## Ge(110) terminated with one F per outermost Ge atom, etch step H(g) → H (on the site's own Ge), with the surface's Ge-Ge parted (the first reaction of H• near the Ge-Ge back bond of (*Ge)(*GeF)GeF2; once the site has reacted with 1 F2), 1.36 nm² cell
rev-vdW-DF2//r2SCAN+rVV10 results
remark: not checked against measurements
reaction energy referenced to the separated reactants: -1.60 eV

## Cl-terminated Ge(001)-(2×1), reaction Ge2H6(g) + Cl* → GeH3* + GeH3Cl(g) (exchange with a surface group; the two bonds swap partners) at a surface Sn atom next to Ge, 2.56 nm² cell
ωB97M-V//r2SCAN+rVV10 results
remark: not checked against measurements; other bonds change too
E(separated products) − E(separated reactants): -0.44 eV
reaction energy to the adsorbed product state, referenced to the separated reactants, before desorption: -0.74 eV
desorption energy of the gaseous product: 0.30 eV

## amorphous SiOCN with 11 at.% H (Si40O40N18C10H14 model), reaction Si-N + HBr → Si-Br + H-N of one molecule with one Si-N bond, at one 1.69 Å bond picked for a low transition state, with the attacked Si bonded to 2 O and 2 N, and the leaving N to 1 H and 2 Si at angles of 117° and 135° to the bond
r2SCAN on r2SCAN+rVV10 geometries results
remark: the same calculation in r2SCAN+rVV10 missed its lab check on reaction energies; the glass is a bond-switching model; the attacked bond doesn't fully break
ΔrE relative to the infinitely separated molecule and glass, negative if exoergic: -0.12 eV

## dissociation of adsorbed CH3CNHCH into adsorbed CH3CNCH and H on the Co/Si-terminated CoSi2(110) surface
RPBE//rev-vdW-DF2 results
remark: not checked against measurements
reaction energy with each species adsorbed separately: 0.03 eV

## reaction Ru(acac)2(CO)* → Ru(acac)(CO)* + acac* on Al/Ru-terminated RuAl(110), acac: acetylacetonate
r2SCAN+rVV10//rev-vdW-DF2 results
remark: this method puts whole depositions too far uphill; the slab's lower magnetic state isn't used
reaction energy with each species adsorbed separately: -0.53 eV

## Si(110) surface with all other surface sites capped by H, reaction F* + H* → HF(g) (recombinative desorption) at two top atoms that face each other across a trough (Si-F and Si-H), 1.25 nm² cell
HSE06-D3(BJ)//r2SCAN+rVV10 results
remark: not checked against measurements
reaction energy including product desorption: 3.15 eV
surface reaction energy excluding product desorption: 3.17 eV
desorption energy of the gaseous product: -0.02 eV

## clean monoclinic ZrO2(001) surface, etch step *ZrBr2 + HBr(g) → *ZrBr2-Br + H (on 1 O), where Br is shared with Zr (HBr splitting its H-Br bond; once the site has reacted with 2 HBr), 1.07 nm² cell
r2SCAN+rVV10 results
remark: not checked against measurements; other bonds change too; the product isn't quite the equation's; the surface is metastable, as it has a lower form
ΔE_rxn from isolated reactants to product: 0.60 eV

## (10-10) surface of fluorinated wurtzite-type ZnO, 11.9 F atoms/nm², ligand transfer F* + B(NMe2)3 → NMe2* + BF(NMe2)2, which hands NMe2 to a top Zn atom (originally bonded to 4 F and 1 O), 1.34 nm² cell
r2SCAN+rVV10 results
remark: not checked against measurements; other bonds change too; the surface is metastable, as it has a lower form
reaction energy to the adsorbed products, referenced to the separated reactants, excluding desorption: -1.13 eV

## reaction Pt(CH3)2(cod)* → Pt(CH2)(CH3)(cod)* + H* on Pt(111), cod: 1,5-cyclooctadiene
RPBE//rev-vdW-DF2 results
remark: this method puts whole depositions too far uphill; an adsorbate's ring lies on the surface, and has nearly left its metal
reaction energy with each species adsorbed separately: 0.12 eV

## the reaction CH3NH* → CH2NH* + H* on Al-terminated D023-ZrAl3(110)
r2SCAN+rVV10//rev-vdW-DF2 results
remark: not checked against measurements
reaction energy with each species adsorbed separately: 1.03 eV

## amorphous Si3N4 with 4.3 × 10¹⁴ F/cm² and 4.3 × 10¹⁴ NH/cm², etch step (*N)2(*NH)SiF + HF(g) → (*N)(*NH)SiF2 + *NH (HF breaking the Si-N back bond (to *N)), at the Si that starts bonded to F at 1.59, N at 1.69, N at 1.80 and N at 1.84 Å, whose 1.80 Å bond breaks, 1.16 nm² cell
rev-vdW-DF2//r2SCAN+rVV10 results
remark: not checked against measurements; a ligand bridges two atoms, which the equation doesn't show; its edge-sharing tetrahedra may be unusually reactive; one patch of a glass that a learned potential made; one site of one small amorphous model; the surface is metastable, as it has a lower form
ΔE_rxn from isolated reactants to product: -0.09 eV

## hydroxylated α-Al2O3(0001) surface bearing 15.3 bridging OH per nm², reaction O-H* + O-Al(OMe)2* → (O)2Al(OMe)* + MeOH (later ligand exchange; following O-H* + Al(OMe)3 → O-Al(OMe)2* + MeOH; the grafted Al is bonded to one O and two OH of the surface), 1.37 nm² cell
HSE06-D3(BJ)//r2SCAN+rVV10 results
remark: not checked against measurements
ΔE_rxn (to separated products): 0.51 eV
surface reaction energy before desorption of the gaseous product: -0.21 eV
desorption energy of the gas-phase product: 0.72 eV

## the reaction Hf(N(CH3)2)3Cp(NH)* → Hf(N(CH3)2)2Cp(NH)* + N(CH3)2* on Hf/N-terminated HfN(100)
optB88-vdW//rev-vdW-DF2 results
remark: this method puts whole depositions too far uphill
reaction energy with each species adsorbed separately: -0.35 eV

## the reaction SiH2I2* → SiHI2* + H* on Co/Si-terminated CoSi(100) precovered with 5.1 I per nm², 1.17 nm² cell
RPBE//rev-vdW-DF2 results
remark: not checked against measurements; it may split as it lands; the layer rearranges into a higher form than its reference, and a lower one may exist; the search may have missed a lower arrangement of the layer
reaction energy with each species adsorbed separately: 1.33 eV

## elementary step SiH2I2* → SiHI2* + H* on the Ni/Si-terminated NiSi(111) surface precovered by 1.9 acac nm⁻², 1.54 nm² cell, acac: acetylacetonate
RPBE//rev-vdW-DF2 results
remark: not checked against measurements
reaction energy with each species adsorbed separately: -0.88 eV

## a-InGaZnO4 at a surface coverage of 6.9 OH/nm², reaction O-H* + InCp → O-In* + CpH (first ligand exchange), 1.16 nm² cell
r2SCAN+rVV10 results
remark: not checked against measurements; one patch of a glass that a learned potential made
net energy change from isolated reactants to isolated products: -0.23 eV
ΔE_rxn from separated reactants to products still adsorbed on the surface: -0.80 eV
desorption energy of the gas-phase product: 0.57 eV

## non-crystalline GeS2, reaction S-S + NH3 → S-NH2 + H-S of one molecule with one S-S bond, lowest found in a search over such bonds
r2SCAN+rVV10 results
remark: this method missed its lab check on reaction energies; a learned potential made the glass
ΔrE relative to the infinitely separated molecule and glass, negative if exoergic: -0.44 eV

## reaction Ta(NH3)Cp(CO)4* → TaCp(CO)4* + NH3* on N-terminated ε-TaN(10-11)
optB88-vdW//rev-vdW-DF2 results
remark: this method puts whole depositions too far uphill
reaction energy with each species adsorbed separately: -1.19 eV

## GaF3(01-12) surface with one added formula unit of GaF3, ligand transfer F* + SiCl4 → Cl* + SiFCl3, which hands Cl to the added Ga atom (originally bonded to 6 F), 2.01 nm² cell
RPBE//r2SCAN+rVV10 results
remark: not checked against measurements; the product has a lower form
energy of reaction between the separated reactants and the separated products: -0.45 eV

## (100) surface of Si0.5Ge0.5 in the 2×1 reconstruction with one H at each end of every dimer, etch step (*Ge)2(*SiH)Ge• + ClF3(g) → (*Ge)2(*SiH)GeF + ClF2(g) (the dangling bond taking F from ClF3), 1.22 nm² cell
r2SCAN+rVV10 results
remark: not checked against measurements; one random arrangement of the alloy; other bonds change too
E(adsorbed products) − E(separated reactants): -5.11 eV

## hydroxylated α-cristobalite SiO2(101) (single silanols, 4.9 OH/nm²), reaction O-H* + O-AlMe(OiPr)* → (O)2Al(OiPr)* + CH4 (later ligand exchange; following O-H* + AlMe2(OiPr) → O-AlMe(OiPr)* + CH4; the grafted Al is bonded to one O and one OH of the surface), 1.63 nm² cell
HSE06-D3(BJ)//r2SCAN+rVV10 results
remark: not checked against measurements
ΔE_rxn (to separated products): -0.48 eV
surface reaction energy before desorption of the gaseous product: -0.65 eV
desorption energy of the gas-phase product: 0.17 eV

## ZrBr* dissociation into Zr* and Br* on the Si-terminated ZrSi2 (021) slab, axes labelled so that c < a < b
optB88-vdW//rev-vdW-DF2 results
remark: this method puts whole depositions too far uphill
reaction energy with each species adsorbed separately: 0.66 eV

## SiH2Cl2(ads) → SiHCl2(ads) + H(ads) on Si-terminated IrSi(011), axes b < a < c, at an Cl precoverage of 8.9 nm⁻², 1.57 nm² cell
optB88-vdW//rev-vdW-DF2 results
remark: not checked against measurements; the layer rearranges into a higher form than its reference, and a lower one may exist; an adsorbed state may be short-lived
reaction energy with each species adsorbed separately: -0.33 eV

## the reaction CHCCC* → CCCC* + H* on Sc/Si-terminated ScSi(010) (axes c < a < b)
optB88-vdW//rev-vdW-DF2 results
remark: not checked against measurements
reaction energy with each species adsorbed separately: -0.02 eV